Calculated properties

MnRh2Zn in Fm-3m was studied in r2SCAN meta-GGA, where its computed energy band gap equals 0.00 eV.
Sr2AcTaN4 in Pmn21 was studied in r2SCAN meta-GGA, where its computed energy band gap equals 1.90 eV.
MnFe2PtN in P4/mmm was studied in HSE06 hybrid DFT, where its computed energy band gap equals 0.00 eV.
Within HSE06 hybrid DFT, Ba2SbO5 in Pnma is found to have a computed energy band gap of 0.20 eV.
Pr2Fe2O3S2 in I4/mmm was studied in HSE06 hybrid DFT (remark: 4f levels left out), where its computed energy band gap equals 3.01 eV.
Within r2SCAN meta-GGA, Sc6ZrSn in P4/mmm is found to have a computed energy band gap of 0.00 eV.
Within HSE06 hybrid DFT, KMoO2(AsO4) in Pnma is found to have a computed energy band gap of 4.28 eV.
Within HSE06 hybrid DFT, ordered Cs0.25K0.5Li0.25Br in Cmcm is found to have a computed energy band gap of 5.59 eV.
CaRh2O4 in Fd-3m was studied in HSE06 hybrid DFT, where its computed energy band gap equals 3.12 eV.
Within r2SCAN+rVV10, La5PS4 in I4/mmm is found to have a computed energy band gap of 0.00 eV.
Within HSE06 hybrid DFT, K2NaLaF6 in P21/c is found to have a computed energy band gap of 8.62 eV.
Within r2SCAN meta-GGA, NdBe13 in Fm-3c (remark: 4f levels left out) is found to have a computed energy band gap of 0.00 eV.
Within HSE06 hybrid DFT, ordered Na0.5Li0.5BaCl3 in P21/c is found to have a computed energy band gap of 7.06 eV.
Within HSE06 hybrid DFT, olivine-type Mg2SiS4 in Pnma is found to have a computed energy band gap of 4.03 eV.
Within HSE06 hybrid DFT, TlYSiS4 in P21/m is found to have a computed energy band gap of 3.39 eV.
Within HSE06 hybrid DFT, Ca2Pd6Ge in P-3m1 is found to have a computed energy band gap of 0.00 eV.
Within HSE06 hybrid DFT, K2Na2Sb2F10·3H2O in Cmcm is found to have a computed energy band gap of 6.06 eV.
RbNaCd2Sb2 in P-3m1 was studied in HSE06 hybrid DFT, where its computed energy band gap equals 0.38 eV.
Within r2SCAN meta-GGA, ScFeSi2 in Pbam is found to have a computed energy band gap of 0.00 eV.
Within HSE06 hybrid DFT, MoSAt in F-43m is found to have a computed energy band gap of 1.23 eV.
Within r2SCAN meta-GGA, TiW in Amm2 is found to have a computed energy band gap of 0.00 eV.
C4H6O4 in P21/c was studied in HSE06 hybrid DFT, where its computed energy band gap equals 7.03 eV.
Within HSE06 hybrid DFT, Au3Al in Pmmn is found to have a computed energy band gap of 0.00 eV.
Cs4NpO5 in I4/m was studied in HSE06 hybrid DFT, where its computed energy band gap equals 3.47 eV.
Th(AsO4)F in C2/m was studied in HSE06 hybrid DFT, where its computed energy band gap equals 6.50 eV.
Within HSE06 hybrid DFT, SmCu2O4 in C2/c (remark: 4f levels left out) is found to have a computed energy band gap of 1.85 eV.
Within r2SCAN meta-GGA, Y3PdZn3Si2 in P-62m is found to have a computed energy band gap of 0.00 eV.
LaUO2(CN2) in Cm was studied in HSE06 hybrid DFT, where its computed energy band gap equals 1.51 eV.
PdAsO4 in Pnc2 was studied in HSE06 hybrid DFT, where its computed energy band gap equals 1.36 eV.
Ag6OsF12 in R-3 was studied in r2SCAN meta-GGA, where its computed energy band gap equals 0.14 eV.
CuZnGe2O6 in C2/c was studied in r2SCAN+U, where its computed energy band gap equals 2.19 eV.
Within r2SCAN meta-GGA, MgHf2Rh2 in P4/mbm is found to have a computed energy band gap of 0.00 eV.